Simulation summary

When trigonal Ag3In2 (P-3m1, #164) is calculated with DFT-r2SCAN, the density ρ is 8.53 g/cc, the formation energy with respect to competing phases is 107 meV atom⁻¹, the cohesive energy is 2.63 eV per atom and the DOS at E_F is 0.25 per eV per atom.